Simulation summary

ZnIn<sub>2</sub>S<sub>4</sub> (zinc indium sulfide), neutral sulfur-site vacancy (next to 3 Zn) in a sheet, 28-atom cell by HSE06+D3(BJ) (remark: doubtful: a hybrid seldom loses a moment, so this one has probably kept a false state from its start) => computed largest energy gap near the Fermi level 1.983 eV, computed E<sub>gap</sub> (HOMO-LUMO) 0.000 eV, M<sub>tot</sub> per cell 0.000 Bohr magnetons, maximum site-projected spin moment 0.000 Bohr magnetons